First-principles data

Crystal  Symmetry  Case  Method  Remark  Result
reaction Ru(tmm)(CO)3* → Ru(CO)3* + tmm* on Ru(10-15) precovered with 8.9 O per nm²  -  1.69 nm² cell, tmm: trimethylenemethane  harmonic transition-state theory on rev-vdW-DF2  this method missed its lab check on clean surfaces' barriers; the layer rearranges into a higher form than its reference, and a lower one may exist; an adsorbed state may be short-lived; the layer has a lower arrangement that the search missed; the search may have missed a lower arrangement of the layer; may be too fast, as any rise to the separated fragments isn't counted  decadic logarithm of the forward rate coefficient in s⁻¹ at 200 °C 2.1; decadic logarithm of the forward rate coefficient in s⁻¹ at 300 °C 4.2; decadic logarithm of the forward rate coefficient in s⁻¹ at 400 °C 5.7
zinc blende gallium monophosphide  No. 216  Te_P–O_P complex, charge +1, spin 1/2, about C1 symmetry, nucleus: P with 4 Ga at 2.34 to 2.36 Å, 2.36 Å from the atom with the most spin  DD-PBE0 on HSE06 geometries  this charge is never the stable one  Voronoi spin population of the atom 0.050 electrons
clean m-HfO2(001)  -  C atom (in C3H7O; bonded to H, O and 2 C) of reacted iPrOH (split into C3H7O (on Hf) and H (on O)), adsorbed at an areal density of 0.95/nm²  r2SCAN ΔSCF on r2SCAN+rVV10 geometries  not checked against measurements; the surface is metastable, as it has a lower form; other products may be lower  core-level C 1s binding-energy shift relative to C bonded to H, O and 2 C in gaseous iPrOH -0.45 eV; initial-state part of the C 1s shift (relative to C bonded to H, O and 2 C in gaseous iPrOH) 0.85 eV; final-state (screening) part of the C 1s shift (relative to C bonded to H, O and 2 C in gaseous iPrOH) -1.30 eV
amorphous InGaZnO4 with 6.9 OH per nm²  -  band of the O-H stretch of OH bonded to Ga (one mode per cell) at the reacting site before the step O-SiH3* + H2O → O-SiH2(OH)* + H2 (earlier: SiH3(NiPr2) binds at O-H and loses NiPr2 as HNiPr2), 1.2 nm² cell  GGA-PBEsol  not checked against measurements; one small patch, and a learned potential made the glass  per-cell infrared absorption intensity for light polarized normal to the surface 4.3 km/mol
gaseous Sc(OH)Br2  -  -  ωB97X-D3(BJ)  -  permanent dipole moment 3.24 D
a single Pt adatom at a close-packed step of Au(100)  -  -  transition-state theory on RPBE with r2SCAN+rVV10's prefactor  the same calculation in r2SCAN+rVV10 missed its lab check on barriers; the adatom is metastable, as it's lower once it enters or rearranges the surface  step-edge diffusion hop rate per path along the lower side of the step at 25 °C 570 s⁻¹; step-edge diffusion hop rate per path along the lower side of the step at 100 °C 52000 s⁻¹; step-edge diffusion hop rate per path along the lower side of the step at 250 °C 8.8e+06 s⁻¹; step-edge diffusion hop rate per path along the lower side of the step at 400 °C 1.5e+08 s⁻¹
exchange reaction GaHF2(g) + BH3(g) → GaH2F(g) + BH2F(g)  -  -  ωB97X-D3(BJ)  -  298 K reaction entropy at 1 bar 9.8 J/(mol K); vibrational zero-point term in ΔrH 1.4 kJ/mol
bilayer of GaSe-type GaInS2 (S-Ga-In-S from the bottom) on GaSe-type GaInS2 (S-In-Ga-S from the bottom) in AbbA BccB stacking  -  stacking sequence read from the bottom up, capital letters denote anions  HSE06 on r2SCAN+rVV10 geometries  not checked against measurements  ⟨φ⟩_top − ⟨φ⟩_bottom (layer averages of the electrostatic potential at the atoms) 4.1 mV